| compound | space group | case | method | remark | formation enthalpy [eV/atom] |
|---|---|---|---|---|---|
| BaSrCl4 | P4/mmm | 1 + 1 superlattice | r2SCAN meta-GGA | - | -2.88 |
| Fe4Y4BC3 | #107 | - | r2SCAN meta-GGA | - | -0.18 |
| CuMgNaSe2 | #13 | - | r²SCAN+SOC | - | -0.97 |
| PtSn2Te6 | #164 | - | rVV10 | - | -0.18 |
| CuScSe2 | I-42d | - | GGA-PBEsol | - | -0.94 |
| ordered Si0.1Ge0.9 | #119 | - | r2SCAN meta-GGA | - | 0.00 |
| CuIn2Pd5 | #139 | - | HSE06 hybrid DFT | - | -0.60 |
| nickel monogermanide (NiGe) | #129 | - | HSE06 hybrid DFT | - | -0.24 |
| ordered RaBe2As1.5P0.5 | #38 | - | HSE06 hybrid DFT | - | -0.70 |
| ZrAuIn | F-43m | - | r2SCAN meta-GGA | - | -0.62 |
| Ga4SiO8 | #12 | - | r²SCAN+D3(BJ)-ATM | doubtful: it includes the strain energy of another functional's geometry | -2.27 |
| Ag6TeSe6 | R-3m | - | GGA-PBEsol | - | 0.05 |
| Ru2MoNb3 | #123 | - | DFT-LDA | doubtful: it includes the strain energy of another functional's geometry | -0.18 |
| Ga2SrP2 | #194 | - | optPBE-vdW | - | -0.71 |
| ordered AlP0.8As0.2 | #44 | - | PET-OMAD-S (machine-learned potential) | - | -0.54 |
| Zn2La3Ge | #123 | - | optB88-vdW | doubtful: it includes the strain energy of another functional's geometry | -0.46 |
| Ag3Au | #194 | - | DFT-LDA | doubtful: it includes the strain energy of another functional's geometry | 0.00 |
| ordered In0.5Al0.25Ga0.25P0.25As0.75 | #8 | - | r2SCAN meta-GGA | - | -0.46 |
| BaZrV2O8 | P-3m1 | - | HSE06 hybrid DFT | - | -2.97 |
| AgPtMg2 | #123 | - | HSE06 hybrid DFT | - | -0.61 |
| HgP2 | #98 | - | PET-OMAD-S (machine-learned potential) | - | 0.02 |
| ordered Sc0.625Al0.375N | #71 | - | r2SCAN meta-GGA | - | -1.77 |
| YNi2In | R-3m | - | GGA-PBEsol | - | -0.38 |
| CdY2SiO6 | R-3 | - | HSE06 hybrid DFT | - | -2.84 |